First-principles data

adsorbed CH<sub>3</sub>C(C)CH<sub>2</sub> on Ni(111) by rev-vdW-DF2 => net Bader charge on the adsorbate -0.55 e, work function change on adsorption (one adsorbate per 0.85 nm²) -0.79 eV, highest harmonic wavenumber of the adsorbate 3021 cm-1
five-coordinate site of α-AlF<sub>3</sub>(01-12), reaction Al* + 3 F* + Hacac(g) → Al vacancy + AlF2(acac)(g) + HF(g) at a top Al atom (originally bonded to 5 F), 1.92 nm² surface cell by rev-vdW-DF2//r2SCAN+rVV10 (remark: r2SCAN+rVV10 missed its lab check on which materials etch) => overall reaction energy per atom removed 3.72 eV
hydroxylated β-Ga<sub>2</sub>O<sub>3</sub>(010) (5.8 terminal and 5.8 bridging OH/nm²) after adsorption of 4.4 HF/nm², removal of one surface atom as H2O(g), 1.37 nm² surface cell by HSE06//r2SCAN+rVV10 (remark: not checked against measurements; an upper bound) => removal energy (at the easiest site found, with any ligands taken from the surface) 0.76 eV
β-trisilicon tetranitride, Ir interstitial, lowest formation energy configuration for each q by HSE06 (remark: not checked against measurements) => transition level above valence band (+1/0) 3.13 eV, pressure coefficient of the transition level's height above the valence band (+1/0) 7 meV/GPa, pressure coefficient of the transition level's depth below the conduction band (+1/0) 6 meV/GPa
hydroxylated monoclinic ZrO2(-111), with 4.5 bridging OH per nm², reaction O-H* + Hf(NMe2)4 → O-Hf(NMe2)3* + HNMe2 (Hf(NMe2)4 = tetrakis(dimethylamido)hafnium) at a full inhibitor layer of bis(dimethylamino)dimethylsilane (bound by SiMe2(NMe2)2 + H* → SiC4H12N* + C2H7N; 2.3 per nm²), less one molecule per cell,, 1.33 nm² cell, gas at 10 Pa by transition-state theory on HSE06-D3(BJ)//r2SCAN+rVV10 (remark: not checked against measurements; with estimated vibrations) => log10 of the net rate per site in s⁻¹, ignoring competing reactions (150 °C) 4.1, log10 of the net rate per site in s⁻¹, ignoring competing reactions (250 °C) 4.1, log10 of the net rate per site in s⁻¹, ignoring competing reactions (350 °C) 3.9
Hf(OiPr)4 adsorbed on hydroxylated α-Al2O3(0001), with 15.3 bridging OH per nm², molecular adsorbate, areal density 0.73 nm⁻² by r2SCAN+rVV10 => net Bader charge on the adsorbate 0.01 e, vacuum level shift on adsorption -0.16 eV
polar orthorhombic (Pca21) ZrO<sub>2</sub> with Sc on 3.12% of the cation sites and Ta on 3.12% of the cation sites, zero pressure, single Zr<sub>30</sub>ScTaO<sub>64</sub> SQS realization, lowest switching path found with all atoms free to move independently, 32 f.u. by LDA (remark: not checked against measurements) => switching barrier 33.8 meV per formula unit
interstitial H atom in the vicinity of the a-Al<sub>2</sub>O<sub>3</sub>/a-SiO<sub>2</sub> interface, 3.5 Å from interface 2 in a-SiO<sub>2</sub>, bonded to 1 O for q = +1 and to 2 Al for q = -1 by TASK (remark: one site in one model; shallow levels aren't counted; its depth differs with its charge) => stable charge with the Fermi level at the VBM of amorphous Al2O3 1 e, stable charge with the Fermi level at the CBM of amorphous Al2O3 -1 e
Si on the Al site at the coincidence interface between Al<sub>3</sub>Sc(111) and Ti-terminated TiN(111), Γ = 1/0.87 atoms/nm², 1:4 interface supercell, twisted by 0°, TiN lattice strained -3.4% and -3.4% by RPBE (remark: not checked against measurements; an idealized interface, with no sites tried inside the TiN) => segregation energy from a substitutional site in bulk Al3Sc (negative if bound) (most stable site) -0.34 eV
W at the bcc Mo Σ3(110) twist grain boundary, 1 solute atom per 0.84 nm² by r2SCAN (remark: only its sign was checked against measurements) => Rice-Wang change in the work of separation per solute atom (negative if embrittling) (solute at its most stable site on either fracture surface) 0.00 eV, change in the work of separation per area (solute at its most stable site on either fracture surface) 0.00 J/m²
gas-phase reaction Sr(dmp)2 → Sr(dmp) + dmp, dmp: 3-dimethylaminopropyl by a collision-limit estimate on ωB97M-V//PBE0-D3(BJ) (remark: not checked against measurements) => log10 of an upper bound on the high-pressure rate constant in s⁻¹ (200 °C) -7.6, log10 of an upper bound on the high-pressure rate constant in s⁻¹ (300 °C) -2.6, log10 of an upper bound on the high-pressure rate constant in s⁻¹ (400 °C) 0.9
rutile tin(IV) oxide in No. 136, Nb–In complex (Nb<sub>Sn</sub>–In<sub>Sn</sub>), charge 0, atom: In with 6 O at 2.10 to 2.25 Å, part of the defect by HSE06 ΔSCF on r2SCAN geometries (remark: such values missed their lab check, which had only other elements) => core-level In 3d binding-energy shift (relative to In on Sn's site at charge -1) 0.79 eV
tetragonal (P42/nmc) HfO2 with Gd on 6.25% of the cation sites and compensating vacancies on 1.56% of the O sites, clamped to the polar phase's (001) plane at -2% biaxial strain, in its own lowest orientation, one quasi-random Hf30Gd2O63 cell by r2SCAN+rVV10 (remark: not checked against measurements) => shortest edge of the pseudocubic cell 4.936 Å, middle edge of the pseudocubic cell 5.124 Å, longest edge of the pseudocubic cell 5.146 Å
non-crystalline Ga-Zn oxide of metal composition Ga:Zn = 1:1, O atom (bonded to 2 Ga and 1 Zn; 2.99 Å from the defect) at an O vacancy holding one H (charge -1; as H on metal; the missing O was bonded to 1 Ga and 3 Zn; nearest metals Ga at 1.5 Å, Zn at 1.7 Å, Zn at 1.8 Å, Zn at 2.0 Å and Ga at 3.3 Å) by LAK on r2SCAN geometries (remark: such values missed their lab check; a learned potential made the glass; metals trap two of the electrons, and in HSE06 such forms are almost never as stable as charge +1) => quadrupole coupling C_Q of ¹⁷O 3.99 MHz
h-boron nitride in No. 194, H incorporated on the N sublattice by r2SCAN+rVV10 with HSE06 band edges => zero phonon line (electron capture at charge +2) 3.94 eV, relaxation energy (electron capture at charge +2) 1.72 eV, mean phonon energy (electron capture at charge +2) 66 meV, classical barrier to nonradiative capture (electron capture at charge +2) 0.72 eV, emission width at 300 K (electron capture at charge +2) 0.86 eV
anatase TiO2 with 2 Ga for Ti and 2 interstitial Li in 8 formula units, lowest arrangement found, stress-free, space group P-1, the ideal anatase cell's axes a ≤ b by r2SCAN+rVV10 (remark: not checked against measurements) => lattice constant a 3.797 Å, lattice constant b 3.871 Å, lattice constant c 9.372 Å, volume per formula unit 34.44 Å³, largest deviation of a cell angle from 90° 0.2 degrees
amorphous SiO<sub>2</sub> film surface with an areal OH density of 4.1/nm², reaction Ru(chd)(CO)3 → Ru(chd)(CO)2* + CO (Ru(chd)(CO)3 = tricarbonyl(1,3-cyclohexadiene)ruthenium) at a full inhibitor layer of (dimethylamino)trimethylsilane (bound by SiMe3(NMe2) + H* → SiC3H9* + C2H7N; 2.8 per nm²), less one molecule per cell,, 10 Pa gas pressure, 1.45 nm² cell by transition-state theory on rev-vdW-DF2//r2SCAN+rVV10 (remark: not checked against measurements; a product has no bond to the surface, and might desorb; one patch of a glass that a learned potential made; the slab has a lower form; with estimated vibrations) => log10 of the reverse rate constant in s⁻¹ (250 °C) 11.4, Arrhenius activation energy of desorption of the gaseous product (250 °C) 0.14 eV, log10 of the rate constant of desorption of the gaseous product in s⁻¹ (250 °C) 12.1
single H2O inserted as an intact molecule or an OH pair into a low-density (5.24 g/cm³) a-InGaZnO<sub>4</sub> model, Fermi level at the conduction band minimum, against water vapour by HSE06 (remark: a learned potential made the glass; not checked against measurements, and a related check on crystals missed; without dispersion) => standard deviation over sites beside voids of the formation energy (charge 0, as two hydroxyls) 0.22 eV, standard deviation over sites beside voids of the formation energy (charge 0, as a whole molecule) 0.23 eV
monoclinic HfO<sub>2</sub> (P21/c) with uncompensated O vacancies on 3.12% of O sites, lattice-matched to the (111) plane of the polar phase at +2% biaxial strain, in its own lowest-energy orientation, Hf<sub>32</sub>O<sub>62</sub> supercell by r2SCAN (remark: not checked against measurements) => shortest edge of the pseudocubic cell 4.935 Å, middle edge of the pseudocubic cell 5.109 Å, longest edge of the pseudocubic cell 5.306 Å
SiMe3(NMe2) adsorbed on bare RuAl(110), molecular adsorbate, areal density 1.00 nm⁻² by vdW-DF2 (remark: the same calculation in r2SCAN+rVV10 missed its lab check) => adsorption energy (negative if bound) -0.68 eV
a shorted capacitor of monoclinic (P21/c) Hf0.5Zr0.5O2 (001) between Ru(0001) electrodes, 8 cation planes thick, ordered alloy, clamped to the polar phase's lattice, twofold axis a along the polar phase's long axis, hcp Ru strained to fit the film, abrupt single-domain model by PBEsol on r2SCAN+rVV10 geometries (remark: not checked against measurements; the electrode is strained by up to 5.9%) => energy relative to the same capacitor with a polar film -36 meV per formula unit, part of the energy relative to the polar capacitor that comes from the two interfaces and the field 0.13 J/m²
HF-mediated Si–N bond scission in the SiCN model cluster Si(NH<sub>2</sub>)<sub>3</sub>-NHCH<sub>3</sub> in water, 3 additional explicit water molecules, 1 M etchant, associative mechanism by PBE0-D3(BJ)/SMD//B3LYP-D4 (remark: this method missed its lab check; the change with temperature is unreliable; ωB97M-V's Si-N barriers are far below those from measured etch rates) => log10 of the Eyring rate per bond in s⁻¹ (80 °C, 1 mol/L of etchant) 9.0
layered hexagonal (held flat) Ga0.75Sc0.25N with compensating vacancies on 2.08% of the cation sites and compensating vacancies on 2.08% of the N sites, stress-free, one quasi-random Ga35Sc12N47 cell by r2SCAN => lattice constant a 3.419 Å, lattice constant c 4.607 Å
gas-phase dissociative electron attachment e⁻ + BaMe2 → BaMe + CH3⁻ by PBE0-D3(BJ)//ωB97X-D3(BJ) (remark: not checked against measurements) => thermochemical threshold energy at 0 K 2.04 eV
3C-carborundum in No. 216, Ag incorporated on the Si sublattice by r2SCAN with HSE06 band edges => lowest stable charge -1 e
gaseous Nb(O)H2, name: dihydridooxoniobium by binary-encounter-Bethe (BEB) theory on Hartree-Fock orbitals with an ωB97M-V threshold (remark: not checked against measurements; Hartree-Fock's electronic state may differ from DFT's) => total electron-impact ionization cross section at 70 eV 6.97 Å², total electron-impact ionization cross section at 100 eV 6.80 Å², total electron-impact ionization cross section at 200 eV 5.48 Å², total electron-impact ionization cross section at 500 eV 3.28 Å², total electron-impact ionization cross section at 1000 eV 2.00 Å²
elemental silicon-I, substitutional Zr, charge state 0, optimized geometry with off-center Zr, 1E20 defects/cc, 300 K, BTE-RTA by PBEsol (partly with r2SCAN force constants) + T-matrix and Boltzmann transport (remark: the same calculation in r2SCAN missed its lab check; from a small supercell, whose images affect the defect strongly) => phonon frequency (below which 50% of the heat is carried) 1.1 THz, phonon mean free path (below which 50% of the heat is carried) 1900 nm
H<sub>2</sub>F<sub>3</sub>⁻-mediated Si–N bond breaking in the SiF<sub>3</sub>-NHSiH<sub>3</sub> cluster model of silicon nitride in water, 3 additional explicit water molecules, 1 M etchant, associative mechanism by PBE0-D3(BJ)/SMD//B3LYP-D4 (remark: this method missed its lab check; the change with temperature is unreliable; ωB97M-V's Si-N barriers are far below those from measured etch rates) => log10 of the Eyring rate per bond in s⁻¹ (80 °C, 1 mol/L of etchant) 6.4
aqueous conversion of [RuF(OH)2(H2O)3]⁺ (octahedral, triplet) to [RuF(OH)2(H2O)3]⁺ (octahedral, singlet) by ωB97M-V/SMD//B3LYP-D4 with no outer waters (remark: not checked against measurements) => standard Gibbs energy change at 25 °C 9.8 kJ/mol
*Ta(NH<sub>2</sub>)Br<sub>2</sub> → *Ta(HBr)(NH)Br on ε-TaN(10-11) (N-terminated) by r2SCAN+rVV10//rev-vdW-DF2 (remark: this method puts whole depositions too far uphill) => reaction energy (each species adsorbed separately) 1.67 eV
Sb interstitial in a-Si<sub>3</sub>N<sub>4</sub>, energetically preferred site of each cell, arithmetic mean over cells by DD-PBE0 on r2SCAN geometries (remark: not checked against measurements; a learned potential made the glass; the guest binds to a flaw of the glass in some cells) => transition level above valence band (+3/+1) 1.84 eV, transition level above valence band (+1/0) 2.66 eV, transition level above valence band (0/-1) 2.85 eV
NiSi in Pnma, free-standing 0.67 nm thick (010) film, 4 atomic layers, with 3.5 N atoms/nm² adsorbed in an ordered layer on the top face, 300 K, current along [001] by RPBE on rescaled r2SCAN geometries (remark: not checked against measurements) => ballistic conductance per width 2.79 G₀/nm, ballistic conductance per cross-sectional area 0.319 ×10¹⁵ S/m², ratio to the bulk's ballistic conductance per area 0.651, ratio to the bulk's conductivity (at the same constant relaxation time) 0.320, ratio to the clean film's ballistic conductance (along the same crystal direction) 0.699